First-principles data

At the DD-r²SCAN level, an oxygen vacancy defect paired with scandium on the magnesium site in rock salt magnesia (lowest formation energy configuration for each q) (remark: not checked against measurements) shows a relaxation volume (charge state +1, electron reservoir at the VBM) of 6.3 Å3, a relaxation volume ΔV_rel of the +1 charge state, Fermi energy at the conduction band edge of 16.6 Å3, a biaxial strain coefficient of the defect formation energy ((001) plane, tensile positive), lowest value over all orientations, charge state +1, Fermi energy at the valence-band edge of -102 meV/%, an upper bound over defect orientations of the formation energy change per unit tensile biaxial strain in the (001) plane, charge +1, Fermi level at VBM of -94 meV/%, a strain derivative of the defect formation energy for uniaxial stress along [110] (tensile strain positive), charge state +1, EF at the VBM, minimum over defect orientations of -48 meV/% and a max ∂E_form/∂ε for [110] uniaxial stress, tension positive, maximum taken over orientations, charge state q = +1, εF = VBM of -44 meV/%. At the LDA on r²SCAN+rVV10 geometries level, a free-standing (001) film of 6 cation layers cut from monoclinic (P21/c) ZrO2 (2×1 cell, bare, doped with 1 Nb for Zr and 1 N for O per 54 Å² cell, dopants in the second cation layer) (remark: not checked against measurements) shows a Nb solution energy with monoclinic NbON as source and monoclinic ZrO₂ as sink of 0.582 eV per Nb and a change in E_vac(dopant side) − E_vac(far side) due to doping of 0.14 eV. At the LAK on r²SCAN geometries level, InAlP2 (P-4m2) with Zn on 6.25% of the In sites (6.8×10²⁰ cm⁻³) (ordered alloy, periodic array of neutral dopants, at the undoped r2SCAN lattice, no spin-orbit coupling) (remark: not checked against measurements) shows a doping-induced valence band edge shift (aligned at the host cores) of 0.079 eV, a Bloch character retained by the valence band edge of 97 %, a Zn-projected weight of the valence-band edge of 2.6 %, a ΔE_CBM (doped minus undoped, host cores aligned) of 0.066 eV, a conduction-band-edge spectral weight after doping of 100 % and a Zn contribution to the conduction band minimum of 1.1 %. According to r²SCAN ΔSCF on r²SCAN+rVV10 geometries, a Cl atom (bonded to Si of the surface) of reacted ZrCl4 (split into Cl3FZr (with F from the slab, on F) and Cl (on Si)) on (111) face of silicon whose topmost atoms each carry a single fluorine atom (adsorbed at a surface density of 0.87 × 10¹⁴ per cm²) (remark: not checked against measurements; an idealized termination; other products may be lower) has a chemical shift ΔEb of the chlorine 2p3/2 binding energy relative to chlorine bonded to zirconium in ZrCl₄ vapour of -0.59 eV, a Cl 2p3/2 binding-energy shift excluding final-state relaxation, relative to Cl bound to Zr in gaseous ZrCl₄ of 1.11 eV and a final-state term of ΔBE(Cl 2p3/2) vs. gas-phase ZrCl₄ (reference Cl bonded to Zr) of -1.70 eV. According to r²SCAN ΔSCF, an O atom (of a hydroxyl; neighbours Ga at 1.87 Å (which has 4 O), Zn at 2.16 Å (5 O); H at 0.971 Å; 0.97 Å from the defect) at interstitial H (charge -1; as a hydroxyl; nearest metals Ga at 2.3 Å, Zn at 2.6 Å, Zn at 2.7 Å, Ga at 2.7 Å and Ga at 3.4 Å) in amorphous Ga-Zn oxide (Ga:Zn = 1:5) (remark: a learned potential made the glass; metals trap two of the electrons, and in HSE06 such forms are almost never as stable as charge +1; without the cell's charged background, about 0.2 eV higher per unit of positive charge) has an O 1s chemical shift in binding energy, referenced to the average of all O sites in the defect-free film of 1.00 eV. According to harmonic transition-state theory on r²SCAN+rVV10//rev-vdW-DF2, the Si₂H₆* → SiH₃SiH₂* + H* elementary reaction on Si-terminated PtSi ((011) facet, axes b < a < c) with an F precoverage of 5.1 per nm² (lateral cell area: 1.58 nm²) (remark: the same calculation in rev-vdW-DF2 missed its lab check on clean surfaces' barriers; any barrier to entering the layer is left out) has a log10 of the reactive uptake coefficient at 300 °C, excluding site blocking by the layer of -3.0. According to DFT-HSE06, an In vacancy in the interface region of HfO₂ on In-terminated InAs(001) (6.7 Å into the InAs from interface 2, the lower cation-terminated (001) face of InAs against HfO2, at a site bonded to 4 As) (remark: one site in one model; the defect moves or rebonds away from this site; this method missed its lab check) has a (+3/+1) charge transition level above the VBM of InAs of 0.12 eV, a (+3/+1) charge transition level below the CBM of InAs of 0.12 eV, a Fermi level above the amorphous HfO₂ VBM at which charge states +3 and +1 have equal formation energy of 2.20 eV and an energy from the +3/+1 transition level up to the amorphous HfO₂ CBM of 3.35 eV. According to ωB97M-V/SMD//B3LYP-D4, the aqueous cleavage of the Si-N bond of Si(OH)3-NHSi(OH)3 (a cluster model of silicon nitride) by H3PO4 (3 further explicit waters, etchant at 1 mol/L, associative path) (remark: this method missed its lab check) has an electronic energy of intermediate 1 (adduct) referenced to the infinitely separated reactants of -72.4 kJ mol⁻¹, an electronic energy change from the isolated reactants to transition state 2 (hydrogen transfer) of -60.6 kJ mol⁻¹, an Eel(INT2, adduct) − Eel(separated reactants) of -69.0 kJ mol⁻¹ and an electronic energy at the third saddle point (breaking Si···N bond, transfer of H) with the separated reactants taken as zero of -50.4 kJ mol⁻¹.